First-principles data

tetragonal AgCu<sub>2</sub>GaO<sub>4</sub> (I-42m, #121) by vdW-DF-cx (remark: doubtful: it relaxed to a cell whose proportions differ from the given one's by over 8%) → heat of formation -0.9 eV/atom
Co2Fe7 (P-31m) by TM → heat of formation 0.2 eV/atom
rhombohedral Cd<sub>5</sub>HgSSe<sub>5</sub> (R3, #146) by PET-MAD-S 1.6 (machine-learned potential) → heat of formation -0.7 eV/atom
triclinic AlGe (P-1, #2) by MS0 (remark: doubtful: it includes the strain energy of another functional's geometry) → heat of formation 0.0 eV/atom
cubic Ba<sub>2</sub>IrNiO<sub>6</sub> (Fm-3m, #225) by TPSS (remark: doubtful: it includes the strain energy of another functional's geometry) → heat of formation -1.7 eV/atom
BaPdCuSi (R3m) by r2SCAN → heat of formation -0.5 eV/atom
tetragonal Sr<sub>2</sub>CuO<sub>4</sub> (I4/mmm, #139) by MACE-MPA-0 (machine-learned potential) → heat of formation -2.0 eV/atom
rhombohedral SrIn<sub>2</sub>SnO<sub>6</sub> (R-3, #148) by r²SCAN+D3(BJ) → heat of formation -2.1 eV/atom
monoclinic ordered InP<sub>0.5</sub>As<sub>0.5</sub> (C2/m, #12) by TM (remark: doubtful: it includes the strain energy of another functional's geometry) → heat of formation 0.0 eV/atom
rhombohedral ordered Hg<sub>0.75</sub>Zn<sub>0.25</sub>S<sub>0.75</sub>Te<sub>0.25</sub> (R3m, #160) by r²SCAN+rVV10 → heat of formation -0.4 eV/atom
rhombohedral ordered Ga<sub>0.25</sub>Al<sub>0.75</sub>P<sub>0.5</sub>Sb<sub>0.5</sub> (R3m, #160) by GAM → heat of formation 0.2 eV/atom
InAlPSb (P21/m) by LDA → heat of formation -0.1 eV/atom
tetragonal CoPdSn<sub>4</sub> (P4/mmm, #123) by LDA → heat of formation -0.3 eV/atom
tetragonal MgBeGeSiAs<sub>4</sub> (I-4, #82) by r2SCAN → heat of formation -0.3 eV/atom
monoclinic Zr<sub>2</sub>Co<sub>2</sub>NiIr (C2/m, #12) by LDA (remark: doubtful: it includes the strain energy of another functional's geometry) → heat of formation -0.5 eV/atom
tetragonal TiZr<sub>2</sub>Al (I4/mmm, #139) by rev-vdW-DF2 → heat of formation -0.2 eV/atom
orthorhombic BaCa<sub>3</sub>BiTe<sub>2</sub>Br (Immm, #71) by r2SCAN → heat of formation -1.8 eV/atom
trigonal Zr<sub>6</sub>CO<sub>2</sub> (P-31m, #162) by PBEsol → heat of formation -1.5 eV/atom
monoclinic PdPtAuCu<sub>2</sub> (Cm, #8) by PBEsol → heat of formation -0.1 eV/atom
BeCdGeTe4 (I-4) by HSE06 → heat of formation -0.3 eV/atom
tetragonal Sr<sub>2</sub>BaGa (P4mm, #99) by MS1 → heat of formation -0.2 eV/atom
tetragonal Zr<sub>2</sub>Nb<sub>2</sub>CN<sub>3</sub> (P4mm, #99) by HSE06 → heat of formation -1.4 eV/atom
cubic Fr<sub>2</sub>KLaI<sub>6</sub> (Fm-3m, #225) by SG4 → heat of formation -1.6 eV/atom
orthorhombic ordered Sr<sub>0.5</sub>Ca<sub>0.5</sub>Y<sub>2</sub>Ag<sub>2</sub>Au (Imm2, #44) by PBEsol → heat of formation -0.5 eV/atom